Simulation summary

DFT (PBEsol) predicts that B1 ZnO (-1.5% [001] uniaxial strain) has a strain energy of 1.179 meV/atom and a tension-positive uniaxial stress of -2.322 GPa. SOGGA predicts that HgZn3S2Se2 (Pm) (+3% uniaxial strain along [100]) has a strain energy of 5.961 meV/atom and a tension-positive uniaxial stress of 2.990 GPa. HSE12s gives rhombohedral GeSi8C (R3m) (+1% (10-10) biaxial strain) a strain energy of 2.586 meV/atom and a half-trace of the in-plane stress tensor (compression negative) of 2.277 GPa. SevenNet-0 (machine-learned potential) predicts that SrCaPt2Ga (Imm2) (-0.5% biaxial strain in the (010) plane) has a strain energy of 0.259 meV/atom and a half-trace of the in-plane stress tensor (compression negative) of -0.367 GPa. MACE-MPA-0 (machine-learned potential) gives tetragonal ordered Hf0.5Zr0.5TaGe (I4mm) (-0.5% [110] uniaxial strain) a strain energy of 0.446 meV/atom and a tension-positive uniaxial stress of -1.530 GPa. SevenNet-l3i5 (machine-learned potential) gives orthorhombic Mg2SiO4 (Cmc21) (-1.2% (001) biaxial strain) a strain energy of 2.706 meV/atom and a half-trace of the in-plane stress tensor (compression negative) of -4.109 GPa. vdW-DF gives CaNb2O6 (C2/m) (-0.5% biaxial strain in the (001) plane) a strain energy of 0.426 meV/atom and a half-trace of the in-plane stress tensor (compression negative) of -0.945 GPa. optB88-vdW gives trigonal SrRu2O6 (P-31m) (shear strain of +2.25% between the [1-100] and [0001] directions) a strain energy of 0.800 meV/atom and a shear stress σs of 0.879 GPa. r2SCAN+SOC gives rhombohedral ordered AgSn0.5Ge0.5Br3 (R3) (-3% [0001] uniaxial strain) a strain energy of 0.886 meV/atom and a tension-positive uniaxial stress of -0.284 GPa. PET-MAD-S 1.6 (machine-learned potential) gives tetragonal ordered Mg0.5Zn0.5Te (P-4m2) (-1.2% [001] uniaxial strain) a strain energy of 0.434 meV/atom and a tension-positive uniaxial stress of -0.368 GPa. rSCAN predicts that SrAl2C2 (P-3m1) (+2.4% biaxial strain in the (0001) plane) has a strain energy of 14.27 meV/atom and a half-trace of the in-plane stress tensor (compression negative) of 6.513 GPa. DFT (PBEsol) predicts that In2Ga4AlP7 (Imm2) (+1% uniaxial strain along [100]) has a strain energy of 0.778 meV/atom and a tension-positive uniaxial stress of 1.150 GPa. DFT (PBEsol) predicts that rutile SnO2 (-0.75% (100) biaxial strain) has a strain energy of 1.196 meV/atom and a half-trace of the in-plane stress tensor (compression negative) of -1.925 GPa. r2SCAN meta-GGA gives trigonal ordered Ge0.25Si0.75 (P3m1) (-2.4% (0001) biaxial strain) a strain energy of 18.08 meV/atom and a half-trace of the in-plane stress tensor (compression negative) of -6.008 GPa. DFT-LDA predicts that trigonal GaBP2 (P3m1) (+3% (0001) biaxial strain) has a strain energy of 21.71 meV/atom and a half-trace of the in-plane stress tensor (compression negative) of 7.194 GPa. DFT (PBEsol) gives Mg4SSe3 (Pm-3m) (+0.8% uniaxial strain along [110]) a strain energy of 0.424 meV/atom and a tension-positive uniaxial stress of 0.885 GPa. PET-MAD-S 1.6 (machine-learned potential) predicts that rhombohedral Y6WO12 (R-3) (+2.4% strain along [0001], no Poisson relaxation) has a strain energy of 6.000 meV/atom and a tension-positive uniaxial stress of 5.727 GPa. MACE-MPA-0+D3(BJ) (machine-learned potential) gives Ba2CuAgCd2S5 (Cm) (+2.25% biaxial strain in the (001) plane) a strain energy of 5.861 meV/atom and a half-trace of the in-plane stress tensor (compression negative) of 1.752 GPa. BEEF-vdW gives orthorhombic Pb3SeTe2 (Immm) (+2% (001) biaxial strain) a strain energy of 6.106 meV/atom and a half-trace of the in-plane stress tensor (compression negative) of 1.379 GPa. vdW-DF3-opt1 gives 2H-WS2 (P63/mmc) (-1% biaxial strain in the (0001) plane) a strain energy of 3.642 meV/atom and a half-trace of the in-plane stress tensor (compression negative) of -3.079 GPa. Stillinger-Weber (force field) predicts that trigonal Hg3SSe2 (P3m1) (-0.8% [11-20] uniaxial strain) has a strain energy of 0.315 meV/atom and a tension-positive uniaxial stress of -0.470 GPa. DFT (PBEsol) predicts that GaNbO4 (C2/m) (+0.75% biaxial strain in the (001) plane) has a strain energy of 1.456 meV/atom and a half-trace of the in-plane stress tensor (compression negative) of 2.483 GPa. SCAN predicts that rhombohedral SrCO3 (R3m) (-1.5% [0001] uniaxial strain) has a strain energy of 0.685 meV/atom and a tension-positive uniaxial stress of -0.655 GPa. r2SCAN meta-GGA gives monoclinic NaAlSe2 (C2/c) (-1.6% (001) biaxial strain) a strain energy of 1.317 meV/atom and a half-trace of the in-plane stress tensor (compression negative) of -0.543 GPa.